PET-OMAD-S (machine-learned potential) predicts that trigonal ordered Zr1.5Ti0.5CSn (P3m1, no. 156) (uniaxial [11-20] strain of +3.6%) has a strain energy E_s of 11.69 meV atom⁻¹ and a stress along the uniaxial loading direction (positive for tension) of 6.111 GPa. r2SCAN predicts that monoclinic KLiZnO2 (C2/m, no. 12) (uniaxial [001] strain of +1.2%) has a strain energy E_s of 0.517 meV atom⁻¹ and a stress along the uniaxial loading direction (positive for tension) of 1.353 GPa.